DFT-r2SCAN predicts that Ag$_3$In$_3$Bi$_2$ (Pm, #6) (pressurized to 4.5 GPa) has an atomic volume of 22.9 Å3/atom.